crystal	case	theory	remark	result
α-phase Al$_2$O$_3$(0001) surface after hydroxylation, with an areal density of bridging OH of 15.3 nm⁻²	reaction O-H* + MgCp2 → O-Mg(C5H5)* + CpH (first ligand exchange), 1.37 nm² cell	HSE06-D3(BJ)//r2SCAN+rVV10	r2SCAN+rVV10 missed its lab check on barriers; a higher saddle may lie on the way; the path ends above the lowest product, and the step's own rise may be far lower	overall barrier (largest rise from any state to a later one, desorption included) 1.09 eV
θ-TaN(0001) with 1 ML NH on the bulk-continuation N sites	reaction N-H* + Hf(NMe2)4 → N-Hf(NMe2)3* + HNMe2 (first ligand exchange), 0.89 nm² cell	RPBE//r2SCAN+rVV10	r2SCAN+rVV10 missed its lab check on barriers; a higher saddle may lie on the way; crowded by its periodic images; includes a rearrangement after desorption; its electronic state is in doubt	overall barrier (largest rise from any state to a later one, desorption included) 3.11 eV
out-diffusion of fluorine at the Al-terminated (001) surface of θ-CuAl$_2$	1.4 F atoms/nm², from its most stable site up to 2.15 Å deep to that on the surface	RPBE on rescaled rev-vdW-DF2 geometries	not checked against measurements	overall barrier (without zero-point energy) 0.66 eV
α-cristobalite SiO2(101) with 4.9 NH2 per nm²	etch step (*O)3Si(NH2) + HF(g) + H2O(g) → (*O)2SiF(NH2) + *OH + H2O(g) (HF breaking the Si-O back bond, with H2O as the proton's relay), 1.63 nm² cell	RPBE//r2SCAN+rVV10	r2SCAN+rVV10 missed its lab check on barriers; a better way to the gas may need less; a lower path may exist; the surface is metastable, as it has a lower form	overall barrier (largest rise from any state to a later one, desorption included) 1.83 eV
near-surface N diffusion into the Al-terminated Al$_3$Ti(110) slab	1.4 N atoms/nm², from its most stable site up to 2.15 Å deep to that 2.15 to 5 Å deep	RPBE on rescaled rev-vdW-DF2 geometries	not checked against measurements	overall barrier (without zero-point energy) 1.45 eV
hydroxylated (001) surface of monoclinic ZrO$_2$, bearing 7.5 bridging OH groups per square nanometre	reaction O-H* + Ta(NMe2)5 → O-Ta(NMe2)4* + HNMe2 (first ligand exchange), 1.07 nm² cell	HSE06-D3(BJ)//r2SCAN+rVV10	r2SCAN+rVV10 missed its lab check on barriers; the path ends above the lowest product, and the step's own rise may be far lower	overall barrier (largest rise from any state to a later one, desorption included) 0.90 eV
oxygen ingress at the Si/Ti-terminated (210) face of TiSi	axes b < c < a, the most weakly bound atom of an adsorbed layer of 10.3 O atoms/nm² (10 per cell), with the others left on the surface, from its most stable site on the surface to that up to 2.15 Å deep	rev-vdW-DF2	not checked against measurements	overall barrier (without zero-point energy) 0.67 eV; zero-point correction to the barrier -0.03 eV; rate prefactor (300 °C) 8e+12 s⁻¹
inward diffusion of N at the Al-terminated Al3Ta(110) surface	the most weakly bound atom of an adsorbed layer of 4.3 N atoms/nm² (3 per cell), with the others left on the surface, from its most stable site on the surface to that up to 2.15 Å deep	rev-vdW-DF2	not checked against measurements	overall barrier (without zero-point energy) 1.18 eV; zero-point correction to the barrier -0.03 eV; rate prefactor (300 °C) 8.3e+12 s⁻¹
near-surface F diffusion into the Sc-terminated ScSi(010) slab	axes c < a < b, the most weakly bound atom of an adsorbed layer of 5.2 F atoms/nm² (3 per cell), with the others left on the surface, from its most stable site on the surface to that up to 2.15 Å deep	BEEF-vdW on rescaled rev-vdW-DF2 geometries	not checked against measurements; a lower route may have been missed; the saddle leads to a state with another adatom moved	overall barrier (without zero-point energy) 3.10 eV
bare GaSb(110)	etch step *SbH2 + *SbH → *Sb + SbH3(g) (SbH3 forming from SbH2 and a neighbouring SbH; once the site has reacted with 3 HBr), 1.58 nm² cell	RPBE//r2SCAN+rVV10	not checked against measurements; a better way to the gas may need less; a higher saddle may lie on the way; includes a rearrangement after desorption; other bonds change too; the initial surface may have a lower form; the path doesn't form the gaseous product	overall barrier (largest rise from any state to a later one, desorption included) 1.28 eV
HfF4(100)	ligand transfer F* + Ti(NMe2)4 → NMe2* + TiF(NMe2)3, which hands NMe2 to a top Hf atom (originally bonded to 6 F), 1.52 nm² cell	HSE06-D3(BJ)//r2SCAN+rVV10	r2SCAN+rVV10 missed its lab check on barriers; a higher saddle may lie on the way; a lower path may exist; a more strongly bound state lies off this path	overall barrier (largest rise from any state to a later one, desorption included) 1.34 eV
clean InP(110) slab	etch step *PH2 + *PH → *P + PH3(g) (PH3 forming from PH2 and a neighbouring PH; once the site has reacted with 3 HBr), 1.47 nm² cell	HSE06-D3(BJ)//r2SCAN+rVV10	not checked against measurements; a better way to the gas may need less; a higher saddle may lie on the way; other bonds change too; the initial surface may have a lower form; the reference surface relaxed to a lower form; the saddle covers only a later part of the step	overall barrier (largest rise from any state to a later one, desorption included) 1.94 eV
InN(0001)-2x2 (N adatoms, otherwise H-covered)	reaction SiH3* + H* → SiH4(g) (recombinative desorption) at an adatom and the nearest rest atom (N-SiH3 and In-H), 1.30 nm² cell	HSE06-D3(BJ)//r2SCAN+rVV10	r2SCAN+rVV10 missed its lab check on barriers; a structure isn't fully relaxed; the reference surface relaxed to a lower form	overall barrier (largest rise from any state to a later one, desorption included) 3.48 eV
(10$\bar{1}$4)-oriented NiCl$_2$ surface	ligand transfer Cl* + Sn(acac)2 → acac* + SnCl(acac), which hands acac to a top Ni atom (originally bonded to 5 Cl), 1.44 nm² cell	HSE06-D3(BJ)//r2SCAN+rVV10	r2SCAN+rVV10 missed its lab check on barriers; a higher saddle may lie on the way; a lower path may exist; crowded by its periodic images; no saddle was found; the barrier may be largely the molecule's release from another site	overall barrier (largest rise from any state to a later one, desorption included) 1.25 eV
outward P diffusion at the Si-terminated (10$\bar{1}$1) facet of hexagonal MoSi$_2$	1.4 P atoms/nm², from its most stable site up to 2.15 Å deep to that on the surface	RPBE on rescaled rev-vdW-DF2 geometries	not checked against measurements; a host atom moved far off its site; metastable, as a structure with a displaced host atom lies over 1 eV lower; the saddle leads to a state with a displaced host atom	overall barrier (without zero-point energy) 0.69 eV
Ti(0001) with 0.8 I/nm² on the terrace	etch step *Ti + *I → TiI(g) (the Ti is an adatom, and takes I from the terrace), 1.19 nm² cell	r2SCAN+rVV10	not checked against measurements; r2SCAN+rVV10's magnetism here may be an artefact; the open-shell product is less sure	overall barrier (largest rise from any state to a later one, desorption included) 4.78 eV